Within Boltzmann equation in r2SCAN+rVV10, SbSe2Tl (P-1) is found to have a share of the lattice thermal conductivity that is tunnelling between modes at 300 K by the Boltzmann equation in r2SCAN of 28.59 %, a ratio of the best direction's lattice thermal conductivity to the worst's at 300 K by the Boltzmann equation in r2SCAN of 1.94, a lattice thermal conductivity in its worst direction at 300 K by the Boltzmann equation in r2SCAN of 0.34 W/(m K), a mean width of the phonons, as a share of their frequency, at 300 K by the Boltzmann equation in r2SCAN of 6.78 % and a mean lattice thermal conductivity in r2SCAN with dispersion forces at 300 K of 0.50 W/(m K).